An O atom (of a hydroxyl; neighbours Zn at 2.00 Å (which has 4 O), In at 2.17 Å (3 O); H at 0.976 Å; 0.98 Å from the defect) at interstitial H (charge -1; as a hydroxyl; nearest metals In at 2.6 Å, Zn at 2.6 Å, Ga at 2.7 Å, Ga at 2.8 Å and In at 3.0 Å) in amorphous InGaZnO4 was studied in LAK ΔSCF on r²SCAN geometries (remark: a learned potential made the glass; metals trap two of the electrons, and in HSE06 such forms are almost never as stable as charge +1; includes a lasting rearrangement of the glass; without the cell's charged background, about 0.2 eV higher per unit of positive charge), where its oxygen 1s core-level binding energy minus its mean value in the film without defects equals 0.42 eV.